Computed values

At the PBEsol level, WTaN2 (space group P3m1) (at the lattice parameters of WMoN2) shows a bulk resistivity × MFP, basal plane of 9.013 10⁻¹⁶ Ω m² and a product of resistivity and electron mean free path along the c direction of 11.00 10⁻¹⁶ Ω m². According to PBEsol, α-scandium has a bulk resistivity × MFP, basal plane of 13.58 10⁻¹⁶ Ω m² and a product of resistivity and electron mean free path along the c direction of 4.995 10⁻¹⁶ Ω m². At the PBEsol level, TiMoVC2 (space group R3m) shows a bulk resistivity × MFP, basal plane of 13.67 10⁻¹⁶ Ω m², a product of resistivity and electron mean free path along the c direction of 12.67 10⁻¹⁶ Ω m², a Poisson's ratio (Hill) of 0.260, a longitudinal acoustic velocity (polycrystalline average) of 8.084 km s⁻¹, a transverse acoustic velocity v_T in polycrystalline form of 4.602 km s⁻¹ and a θ_D from the mean sound velocity of 687.1 K. According to PBEsol, AlB2-type MgB2 (space group P6/mmm) (-0.8% uniaxial strain along [0001]) has a bulk resistivity × MFP, basal plane of 8.463 10⁻¹⁶ Ω m², a product of resistivity and electron mean free path along the c direction of 10.02 10⁻¹⁶ Ω m², a strain energy of 0.456 meV atom⁻¹ and a stress along the uniaxial loading direction (positive for tension) of -2.248 GPa. At the PBEsol level, MoSb (space group P-6m2) shows a bulk resistivity × MFP, basal plane of 14.70 10⁻¹⁶ Ω m² and a product of resistivity and electron mean free path along the c direction of 13.72 10⁻¹⁶ Ω m². According to PBEsol, fluorite-type AuGa2 (uniaxial strain ε = -1.5% along [001]) has a bulk resistivity × MFP, basal plane of 10.05 10⁻¹⁶ Ω m², a product of resistivity and electron mean free path along the c direction of 10.65 10⁻¹⁶ Ω m², a strain energy of 0.608 meV atom⁻¹ and a stress along the uniaxial loading direction (positive for tension) of -0.793 GPa. At the r2SCAN level, CuAl (space group P-6m2) shows a bulk resistivity × MFP, basal plane of 14.45 10⁻¹⁶ Ω m² and a product of resistivity and electron mean free path along the c direction of 13.04 10⁻¹⁶ Ω m². According to PBE, AlB2-type tantalum diboride (space group P6/mmm) has a bulk resistivity × MFP, basal plane of 5.869 10⁻¹⁶ Ω m² and a product of resistivity and electron mean free path along the c direction of 5.682 10⁻¹⁶ Ω m².